| compound | space group | system | theory | remark | result |
|---|---|---|---|---|---|
| hexagonal La2O3 | #164 | Zr substitutional on La adjacent to an Y substitutional on La, charge +1, on the O site with 4 La at 2.37 to 2.45 Å, atom: O with 1 Zr at 2.18 Å, 1 Y at 2.52 Å and 4 La at 2.67 to 3.23 Å, 2.2 Å from the defect | r2SCAN ΔSCF | such values missed their lab check | core-level O 1s binding-energy shift (relative to the same site in the perfect crystal) 0.51 eV; core-level O 1s binding-energy shift (relative to the mean over O's sites in the perfect crystal) 0.25 eV; initial-state part of the O 1s shift (relative to the same site in the perfect crystal) 0.39 eV; final-state (screening) part of the O 1s shift (relative to the same site in the perfect crystal) 0.12 eV |
| baddeleyite-type HfO2 | - | F substitutional on O adjacent to a Ba substitutional on Hf, most stable geometry for each charge state | HSE06 | not checked against measurements | relaxation volume (charge -1, Fermi level at the valence band top) 18.4 Å³; relaxation volume (charge -1, Fermi level at the conduction band bottom) 18.4 Å³; slope of the formation energy with tensile biaxial strain in the (001) plane (charge -1, Fermi level at the valence band top) -373 meV/%; slope of the formation energy with tensile strain under uniaxial stress along [100] (charge -1, Fermi level at the valence band top) -159 meV/% |
| amorphous Ga-Zn-O with Ga:Zn = 2:1 | - | Ga atom (neighbours O at 1.90, 1.91, 1.98 and 1.98 Å; H at 1.59 Å; nearest metal Ga at 2.89 Å; 1.59 Å from the defect) at interstitial H (charge -1; as H on metal; nearest metals Ga at 1.6 Å, Ga at 2.5 Å, Zn at 2.6 Å, Ga at 2.9 Å and Ga at 3.1 Å) | LAK on r2SCAN geometries | such values missed their lab check; a learned potential made the glass; usually not the lowest form at this charge | quadrupole coupling C_Q of ⁷¹Ga -21.8 MHz; field-gradient asymmetry η 0.61 |
| tetragonal InAlP2 | #115 | Pd substitutional on Al | G0W0@r2SCAN + r2SCAN relaxation energies | less sure for a partly filled d or f shell; a doubtful quasiparticle; not converged with the cell's size; not checked against measurements | transition level above valence band (0/-1) 0.99 eV |
| gaseous BH2(SiH3) | - | name: (silyl)borane | binary-encounter-Bethe (BEB) theory on G0W0 levels//ωB97X-D3(BJ) | not checked against measurements | electron energy at the peak of the ionization cross section 60 eV |
| AbC AbC-stacked parallel MgCl2-on-HfS2 heterobilayer | - | atomic planes listed from the bottom, A/B/C for anions, layers strained to share one in-plane unit cell | LDA | not checked against measurements | interlayer spacing between the facing atomic planes 2.923 Å; electrostatic potential step (vacuum above minus below) 125.7 mV; interlayer shear mode of rigid layers 19.8 cm-1; interlayer breathing mode of rigid layers 39.5 cm-1 |
| sphalerite (ZnS) | - | Ba substitutional on Zn | r2SCAN with HSE06 band edges | - | lowest stable charge 0.00 e |
| 4H-SiC | - | Ti substitutional on Si adjacent to an O substitutional on C, 4H polytype, charge +1, spin 1/2, on the hexagonal site of C and the quasi-cubic site of Si, about Cs symmetry, nucleus: Ti with 3 C at 2.00 to 2.14 Å and 1 O at 2.13 Å, part of the defect and with the most spin | HSE06 | transition-metal guests' couplings missed their lab check; much of the isotropic part may be the PAW potential's error; the orbital term is left out, and may be large | isotropic ⁴⁷Ti hyperfine coupling a 36.0 MHz |
| R3m InGaZnO4 with Y substituted for 6.25% of the In atoms (7.7×10²⁰ cm⁻³) | - | layered Ga/Zn ordering, periodically repeated neutral impurities, r2SCAN lattice of the pure host crystal, spin-orbit coupling not included | TASK on r2SCAN geometries | not checked against measurements | band velocity relative to the undoped band's (corrected for the array's band folding, conduction band, at the level that one electron per dopant would reach) 1.01; spectral weight kept by the unfolded band (conduction band, at the level that one electron per dopant would reach) 97 %; share of the band on Y (conduction band, at the level that one electron per dopant would reach) 0.3 %; share of the band on the replaced atom before doping (conduction band, at the level that one electron per dopant would reach) 1.7 % |
| hexagonal GaN | - | Sn substitutional on Ga adjacent to a Cd substitutional on Ga, most stable geometry for each charge state | r²SCAN | not checked against measurements | lowest principal value of the elastic dipole (positive if it expands the crystal) (charge 0) 17.6 eV; middle principal value of the elastic dipole (positive if it expands the crystal) (charge 0) 18.8 eV; highest principal value of the elastic dipole (positive if it expands the crystal) (charge 0) 19.0 eV |
| α-SnO | P4/nmm | N on O's site next to interstitial H, charge 0 | r²SCAN | - | Bader charge of O (mean over 2 atoms 3.7 Å from the defect's centre) -1.32 e; Bader charge of O (one atom 4.0 Å from the defect's centre) -1.32 e; Bader charge of O (one atom 4.1 Å from the defect's centre) -1.31 e; Bader charge of O (one atom 4.4 Å from the defect's centre) -1.32 e; Bader charge of O (one atom 5.5 Å from the defect's centre) -1.31 e |
| Cl diffusion along the [1-100] symmetric tilt boundary with a (11-22) boundary plane in hcp Ru | - | - | PBEsol | the same calculation in r2SCAN missed its lab check | segregation energy from its most stable site in bulk Ru (negative if bound) -0.88 eV |
| Mo (bcc) sigma-5 (210)[001] symmetric tilt boundary containing V | - | one impurity atom per 0.89 nm² | RPBE | only its sign in r2SCAN was checked against measurements; the fracture surfaces are metastable | Rice-Wang change in the work of separation per solute atom (negative if embrittling) (solute at its most stable site on either fracture surface) -0.09 eV |
| Si2N2O | Cmc21 | Ni on Si's site, charge 0, spin 2, about C1 symmetry, nucleus: Si with 1 O at 1.61 Å and 3 N at 1.71 to 1.75 Å, 3.09 Å from the atom with the most spin | DD-PBE0 on HSE06 geometries | - | net spin on the atom (in its Voronoi cell) 0.004 electrons |
| diamond cubic Si | Fd-3m | In on Si's site next to interstitial Cr, charge 0, spin 5/2, about C3v symmetry, nucleus: Si with 4 Si at 2.35 to 2.42 Å and 1 Cr at 2.74 Å, 2.74 Å from the atom with the most spin, mean of 3 alike | PBEsol on HSE06 geometries | - | net spin on the atom (in its Voronoi cell) 0.074 electrons |
| amorphous Ga2O3 | - | O atom (bonded to 3 Ga; 2.72 Å from the defect) at an O vacancy (charge 0; the missing O was bonded to 3 Ga; nearest metals Ga at 1.4 Å, Ga at 1.8 Å, Ga at 2.2 Å, Ga at 2.8 Å and Ga at 3.0 Å) | r²SCAN | such values missed their lab check; a learned potential made the glass | quadrupole coupling C_Q of ¹⁷O 5.04 MHz; field-gradient asymmetry η 0.42 |
| alpha-Al2O3 | #167 | Ca substitutional on Al adjacent to a Ca substitutional on Al, charge -1, spin 1/2, about C1 symmetry, nucleus: Ca with 6 O at 2.08 to 2.34 Å, part of the defect, 2.12 Å from the atom with the most spin | HSE06 | the isotropic part lacks core polarization | isotropic ⁴³Ca hyperfine coupling a -13.0 MHz; axial ⁴³Ca hyperfine coupling b (A∥ = a + 2b) -4.17 MHz |
| cubic CoSi2 | #225 | vacancy-assisted Ir migration, from substitutional Ir on the Si sublattice plus an Si vacancy, the most stable pair having Ir on an Co site | optB86b-vdW on r2SCAN geometries | not checked against measurements; an upper bound; a lower path may be missing; activation energies built on it missed their lab check | migration barrier (in all three dimensions) 1.95 eV; top of the highest hop in which the guest moves (above the lowest guest-vacancy pair) 0.92 eV |
| a Si dangling bond (backed by two C and one N) with P in place of the Si near the interface of nitrided SiO2 on 4H-SiC(11-20) | - | 0.7 Å into the 4H-SiC from interface 2 | HSE06 | one site in one model | net spin moment (charge state -1) 1 μB; length of the P atom's shortest bond, to N (charge state -1) 1.763 Å; intrinsic atomic orbital (IAO) charge of the P atom (charge state -1) 0.43 e; largest Hirshfeld spin of one atom, on P (charge state -1) 0.39 μB |
| Pb-doped GaN (P63mc, 2.78% of Ga sites substituted, 1.2×10²¹ cm⁻³) | - | periodically repeated neutral dopants, lattice constants fixed at the undoped r2SCAN values, no SOC | HSE06 on r2SCAN geometries | not checked against measurements; one dopant per cell can't show mixed charge states | number of free carriers per dopant in the host's bands 0.00 |
| single oxygen vacancy near the interface between (100)-oriented orthorhombic Hf0.5Zr0.5O2 and the amorphous Al2O3 beneath it | - | 2.3 Å into the amorphous Al2O3 from interface 1, total charge +1, reaction: H in the O vacancy → the vacancy + H on a nearby anion | r²SCAN | one path at one site in one model; not checked against measurements | forward barrier 3.43 eV |
| amorphous InGaZnO4 of low density (5.24 g/cm³) | - | O atom (of those within 4 Å) whose 1s level changes most at an O vacancy (charge +2) | r2SCAN with half a core hole | such values missed their lab check; a learned potential made the glass; some sites aren't minima in HSE06; most sites include a lasting rearrangement of the glass | centroid of the O K-edge absorption (over 528 to 548 eV, with 1 eV broadening, calibrated to ZnO's measured peak, highest of 35 sites) 539.52 eV; scatter (1σ) of the centroid of the O K-edge absorption (over 35 sites) 0.36 eV; centroid of the O K-edge absorption (over 528 to 548 eV, with 1 eV broadening, calibrated to ZnO's measured peak, mean over the 3 sites where it's bonded to 1 Ga and 2 Zn) 539.00 eV; centroid of the O K-edge absorption (over 528 to 548 eV, with 1 eV broadening, calibrated to ZnO's measured peak, mean over the 3 sites where it's bonded to 2 In and 1 Ga) 538.55 eV; centroid of the O K-edge absorption (over 528 to 548 eV, with 1 eV broadening, calibrated to ZnO's measured peak, mean over the 3 sites where it's bonded to 2 In, 1 Ga and 1 Zn) 538.52 eV; centroid of the O K-edge absorption (over 528 to 548 eV, with 1 eV broadening, calibrated to ZnO's measured peak, mean over the 4 sites where it's bonded to 2 In and 1 Zn) 538.36 eV |
| interstitial H in amorphous In-Ga-Zn oxide (In:Ga:Zn = 1:4:1) | - | 174-atom sample no. 1 | HISS + transition-state theory with r2SCAN prefactors | a learned potential made the glass; the activation energy is too high, to judge by measurements | log10 of the diffusivity's Arrhenius prefactor in cm²/s (charge +1, 100 to 400 °C) -0.9 |
| α-Ga2O3 (R-3c) with Ce/(Ce+Ga) = 6.25% (2.6×10²¹ cm⁻³) | - | periodically repeated neutral dopants, lattice constants fixed at the undoped r2SCAN values, no SOC | TASK on r2SCAN geometries | not checked against measurements; dopant states pin the Fermi level, so the carrier count is an estimate; the valence band edge is ill-defined | mean energy of the minority-spin Ce f level in the conduction band (above the valence band edge) 6.90 eV; bottom of the minority-spin Ce f level in the conduction band (above the valence band edge) 6.63 eV; top of the minority-spin Ce f level in the conduction band (above the valence band edge) 7.43 eV; filling of the minority-spin Ce f level in the conduction band 0.0 %; share on Ce of the minority-spin Ce f level in the conduction band 91 % |
| non-crystalline In–Ga–Zn oxide with [In]:[Ga]:[Zn] = 1:1:4 | - | O atom (bonded to 1 In and 3 Zn; 3.09 Å from the defect) at an O vacancy (charge 0; the missing O was bonded to 1 In and 3 Zn; nearest metals Zn at 1.5 Å, Zn at 1.6 Å, Zn at 1.6 Å, In at 2.4 Å and Zn at 3.6 Å) | LAK on r2SCAN geometries | such values missed their lab check; a learned potential made the glass | quadrupole coupling C_Q of ¹⁷O 1.22 MHz |
| clean rutile TiO2(110) slab | - | ordered monolayer of the phosphonic acid C11H25O4P (R-PO(OH)2 → RPO3H* + H*, R = 11-hydroxyundecyl, H* on a surface anion), coverage 5.23 molecules nm⁻², 2 per surface cell | rev-vdW-DF2 | this kind of calculation missed its lab check; sensitive to the slab's thickness; such tilts were far too large; not every molecule is bonded to the surface; protons moved, so the layer isn't quite the equation's product | mean tilt of the tails from the surface normal 18 degrees |
| densified glassy SiO2 with a single Rh interstitial | - | q = 0, ensemble mean over amorphous models, lowest-energy site in each | r²SCAN | the glass is a bond-switching model | Bader charge of Rh 0.04 e; net spin moment 1 μB |
| Mg diffusion in fcc Rh (bulk) | - | - | PBEsol | the same calculation in r2SCAN missed its lab check | energy of the substitutional Mg above the most stable state of Mg there 0.00 eV; energy of the pair of substitutional Mg and a vacancy on Rh sites above the most stable state of Mg there 1.97 eV |
| monoclinic Al7BN8 | #8 | Ti interstitial defect, chemically ordered alloy | HSE06 | a lower state may be missing; the guest may have taken a host atom's site; this method missed its lab check on levels | emission width at 300 K (hole capture at charge +1) 0.62 eV |
| Al8SbAs7 | F-43m | F on As's site, an ordered alloy, on the 24g site with 4 Al neighbours at a mean 2.47 Å | r²SCAN | - | Bader charge of the F atom (defect charge +2) -0.97 e; Bader charge of the F atom (defect charge 0) -1.00 e |
| quartz (SiO2) | #154 | P substitutional on Si adjacent to a Mg substitutional on Si, most stable geometry for each charge state | r²SCAN | not checked against measurements | relaxation volume (charge -1, Fermi level at the valence band top) 9.8 Å³; relaxation volume (charge -1, Fermi level at the conduction band bottom) -5.1 Å³; slope of the formation energy with tensile biaxial strain in the (001) plane (charge -1, Fermi level at the valence band top) -55 meV/%; slope of the formation energy with tensile strain under uniaxial stress along [100] (charge -1, Fermi level at the valence band top, minimum over orientations) -56 meV/%; slope of the formation energy with tensile strain under uniaxial stress along [100] (charge -1, Fermi level at the valence band top, maximum over orientations) 26 meV/% |
| monoclinic ZrO2 | - | vanadium substitutional on Zr, spin-polarized, total moment 0 μB at charge state +1 and 1 μB at charge state 0 | HISS | such values missed their lab check | emission width at 0 K (electron capture at charge +1) 0.63 eV |